Computed values

compound  space group  system  method  remark  magnetic moment per atom [Bohr magnetons per atom]  measured
VS<sub>2</sub>  P6<sub>3</sub>/mmc  -  r2SCAN+D3(BJ)  -  0.31  -
IrAgNiCo  Pmm2  -1% [010] uniaxial strain  vdW-DF-cx  -  0.66  -
CuPtCo  P4/nmm  -  optB88-vdW  -  0.63  -
Ti<sub>2</sub>Ta<sub>2</sub>CN<sub>3</sub>  Pm  same cell size and shape as Ta<sub>2</sub>W<sub>2</sub>CN<sub>3</sub>  DFT (r2SCAN)  -  0.29  -
hexagonal Gd<sub>2</sub>O<sub>3</sub>  -  (10-10) biaxial strain, ε = -1.2%  TASK  -  2.80  -
Mn<sub>2</sub>HgCdTe<sub>4</sub>  P3m1  -  DFT (r2SCAN)  not the ground state  1.25  -
Heusler-type Mn<sub>3</sub>Si  -  -3.6% [001] uniaxial strain, lateral dimensions fixed  AM05  -  0.32  -
Au<sub>4</sub>Mn  I4/m  -  DFT (PBEsol)  -  0.81  saturation moment per atom 0.83 μB (Ni4Mo type, extrapolated to 0 K)
VZrHf<sub>2</sub>N<sub>4</sub>  Pmmm  same cell size and shape as Hf<sub>2</sub>ZrTiN<sub>4</sub>  DFT (PBEsol)  -  0.15  -
Al<sub>2</sub>Mn  P4/mmm  -  hybrid DFT (HSE06)  -  1.00  -
V<sub>2</sub>GaCrO<sub>8</sub>  C2/m  -  WC  -  0.25  -
Ir2MnGa  P4/mmm  on the lattice of Ir2ZnGa  DFT (PBEsol)  -  1.04  -